| Crystal | Symmetry | Theory | Result |
|---|---|---|---|
| Al4NiSc2Si2 | I4/mmm, tetragonal | DFT (r2SCAN) | electrons per atom (filled shells, Si 3p) 3.1; band centre from the Fermi level (filled shells, Si 3p) -3.42 eV |
| In9Fe2Ba | P6/mmm, hexagonal | DFT (r2SCAN) | electrons per atom (filled shells, Ba 5p) 6.0; band centre from the Fermi level (filled shells, Ba 5p) -14.60 eV; electrons per atom (filled shells, Fe 3d) 6.9; band centre from the Fermi level (filled shells, Fe 3d) -2.29 eV; electrons per atom (filled shells, In 5s) 1.2; band centre from the Fermi level (filled shells, In 5s) -5.42 eV |
| EuNpO4 | C2/c | r2SCAN+U | electrons per atom (filled shells, Eu 5d) 1.1; band centre from the valence band top (filled shells, Eu 5d) -3.49 eV; electrons per atom (filled shells, Eu 4f) 6.2; band centre from the valence band top (filled shells, Eu 4f) -1.14 eV; electrons per atom (filled shells, Np 6d) 1.5; band centre from the valence band top (filled shells, Np 6d) -4.00 eV |
| Li4GaIrO6 | C2 | DFT (r2SCAN) | electrons per atom (filled shells, O 2p) 5.1; band centre from the valence band top (filled shells, O 2p) -3.69 eV |
| AlLi4SbO6 | C2, monoclinic | DFT (r2SCAN) | electrons per atom (filled shells, Al 3p) 0.7; band centre from the valence band top (filled shells, Al 3p) -3.26 eV; electrons per atom (filled shells, Sb 5s) 0.7; band centre from the valence band top (filled shells, Sb 5s) -7.27 eV; electrons per atom (filled shells, Sb 5p) 1.1; band centre from the valence band top (filled shells, Sb 5p) -4.17 eV |
| C24H20O10S2 | P-1 | r2SCAN+rVV10 | electrons per atom (filled shells, S 3p) 1.5; band centre from the valence band top (filled shells, S 3p) -6.68 eV |
| C15H12S4 | P2_12_12, orthorhombic | r2SCAN+rVV10 | electrons per atom (filled shells, C 2p) 3.1; electrons per atom (filled shells, H 1s) 0.7; band centre from the valence band top (filled shells, H 1s) -6.05 eV; electrons per atom (filled shells, S 3p) 4.1; band centre from the valence band top (filled shells, S 3p) -2.66 eV |
| Ta2Co2In | P4/mbm | DFT (r2SCAN) | electrons per atom (filled shells, Ta 5d) 4.1; band centre from the Fermi level (filled shells, Ta 5d) -2.91 eV; electrons per atom (filled shells, Co 3d) 7.8; band centre from the Fermi level (filled shells, Co 3d) -2.44 eV; electrons per atom (filled shells, In 5s) 1.1; band centre from the Fermi level (filled shells, In 5s) -7.11 eV |
| Bi2Ba5AsO | Cmc2_1, orthorhombic | r2SCAN+rVV10 | electrons per atom (filled shells, As 4s) 1.8; band centre from the Fermi level (filled shells, As 4s) -8.62 eV; electrons per atom (filled shells, As 4p) 4.8; band centre from the Fermi level (filled shells, As 4p) -0.65 eV; electrons per atom (filled shells, O 2p) 5.3; band centre from the Fermi level (filled shells, O 2p) -2.62 eV |
| Bi4AuPd3Sr2 | P-4m2, tetragonal | r2SCAN+rVV10 | electrons per atom (filled shells, Bi 6p) 3.7; band centre from the Fermi level (filled shells, Bi 6p) -3.10 eV |
| RhAsTe | Pca2_1, orthorhombic | DFT (r2SCAN) | electrons per atom (filled shells, Rh 4d) 8.2; band centre from the valence band top (filled shells, Rh 4d) -2.64 eV; electrons per atom (filled shells, As 4s) 1.7; band centre from the valence band top (filled shells, As 4s) -10.87 eV; electrons per atom (filled shells, As 4p) 3.4; band centre from the valence band top (filled shells, As 4p) -3.27 eV |
| SrCu2Ge | P63/mmc | DFT (r2SCAN) | electrons per atom (filled shells, Cu 3d) 9.8; band centre from the Fermi level (filled shells, Cu 3d) -3.48 eV; electrons per atom (filled shells, Ge 4s) 1.6; band centre from the Fermi level (filled shells, Ge 4s) -9.24 eV; electrons per atom (filled shells, Ge 4p) 3.9; band centre from the Fermi level (filled shells, Ge 4p) -3.18 eV |
| AlPtSc | Pnma, orthorhombic | DFT (r2SCAN) | electrons per atom (filled shells, Sc 3d) 1.8; band centre from the Fermi level (filled shells, Sc 3d) -2.47 eV; electrons per atom (filled shells, Pt 5d) 9.0; band centre from the Fermi level (filled shells, Pt 5d) -4.20 eV; electrons per atom (filled shells, Al 3p) 2.4; band centre from the Fermi level (filled shells, Al 3p) -3.41 eV |
| Sb3Te | Pmm2, orthorhombic | r2SCAN+rVV10 | electrons per atom (filled shells, Sb 5s) 1.8; band centre from the Fermi level (filled shells, Sb 5s) -9.30 eV; electrons per atom (filled shells, Sb 5p) 3.1; band centre from the Fermi level (filled shells, Sb 5p) -3.37 eV; electrons per atom (filled shells, Te 5s) 1.9; band centre from the Fermi level (filled shells, Te 5s) -11.89 eV |
| ScZrTiIn | P4/nmm | DFT (r2SCAN) | electrons per atom (filled shells, Sc 3d) 1.9; band centre from the Fermi level (filled shells, Sc 3d) -1.11 eV; electrons per atom (filled shells, Zr 4d) 3.2; band centre from the Fermi level (filled shells, Zr 4d) -1.36 eV; electrons per atom (filled shells, Ti 3d) 2.8; band centre from the Fermi level (filled shells, Ti 3d) -1.16 eV |
| Co9HfSc2 | R-3m, rhombohedral | DFT (r2SCAN) | electrons per atom (filled shells, Sc 3d) 2.0; band centre from the Fermi level (filled shells, Sc 3d) -2.31 eV; electrons per atom (filled shells, Hf 5d) 3.1; band centre from the Fermi level (filled shells, Hf 5d) -2.80 eV; electrons per atom (filled shells, Co 3d) 7.8; band centre from the Fermi level (filled shells, Co 3d) -2.72 eV |
| LaPtZn2Ge | Imm2 | DFT (r2SCAN) | electrons per atom (filled shells, Zn 3d) 9.9; band centre from the Fermi level (filled shells, Zn 3d) -7.37 eV; electrons per atom (filled shells, Ge 4s) 1.5; band centre from the Fermi level (filled shells, Ge 4s) -8.90 eV; electrons per atom (filled shells, Ge 4p) 3.4; band centre from the Fermi level (filled shells, Ge 4p) -2.97 eV |
| Ni4BaAs3 | P4/mmm, tetragonal | DFT (r2SCAN) | electrons per atom (filled shells, As 4p) 4.1; band centre from the Fermi level (filled shells, As 4p) -4.09 eV |
| Ba7GeN6 | Pbcn | DFT (r2SCAN) | electrons per atom (filled shells, Ba 5p) 5.9; band centre from the valence band top (filled shells, Ba 5p) -12.57 eV; electrons per atom (filled shells, Ge 4s) 1.0; band centre from the valence band top (filled shells, Ge 4s) -9.69 eV; electrons per atom (filled shells, Ge 4p) 1.5; band centre from the valence band top (filled shells, Ge 4p) -3.63 eV |
| Sn2CdMgK4 | P-6m2, hexagonal | DFT (r2SCAN) | electrons per atom (filled shells, K 3p) 6.0; band centre from the Fermi level (filled shells, K 3p) -15.49 eV; electrons per atom (filled shells, Cd 4d) 10; band centre from the Fermi level (filled shells, Cd 4d) -8.97 eV; electrons per atom (filled shells, Sn 5s) 1.7; band centre from the Fermi level (filled shells, Sn 5s) -6.70 eV |
| Al2GaPdRh2Hf3 | Amm2, orthorhombic | DFT (r2SCAN) | electrons per atom (filled shells, Ga 4s) 1.1; band centre from the Fermi level (filled shells, Ga 4s) -7.00 eV; electrons per atom (filled shells, Ga 4p) 2.4; band centre from the Fermi level (filled shells, Ga 4p) -2.99 eV; electrons per atom (filled shells, Al 3p) 2.3; band centre from the Fermi level (filled shells, Al 3p) -3.01 eV |
| C24H28Ni2 | P-1 | r2SCAN+rVV10 | electrons per atom (filled shells, Ni 3d) 8.6; band centre from the valence band top (filled shells, Ni 3d) -2.53 eV; electrons per atom (filled shells, C 2p) 3.1; band centre from the valence band top (filled shells, C 2p) -6.86 eV; electrons per atom (filled shells, H 1s) 0.6; band centre from the valence band top (filled shells, H 1s) -7.20 eV |
| CoAu2(CN)8·8H2O | P-1, triclinic | r2SCAN+rVV10 | electrons per atom (filled shells, Co 3d) 7.2; band centre from the valence band top (filled shells, Co 3d) -1.74 eV; electrons per atom (filled shells, Au 5d) 9.0; band centre from the valence band top (filled shells, Au 5d) -6.61 eV; electrons per atom (filled shells, C 2p) 2.6; band centre from the valence band top (filled shells, C 2p) -4.99 eV |
| OsAgBa2O6 | I4/m, tetragonal | DFT (r2SCAN) | electrons per atom (filled shells, Ag 4d) 9.8; band centre from the valence band top (filled shells, Ag 4d) -2.65 eV; electrons per atom (filled shells, Ba 5p) 5.9; band centre from the valence band top (filled shells, Ba 5p) -12.06 eV; electrons per atom (filled shells, Os 5d) 4.8; band centre from the valence band top (filled shells, Os 5d) -6.18 eV |